First-principles data

crystal, space group, functional, remark, DOS near EF (about ±0.2 eV) [states/eV per atom]
cubic Hf3Al, "Pm-3n, No. 223", HSE06, "doubtful: the average over energy may be far from the value at the Fermi level itself, and can even change the other way", 0.824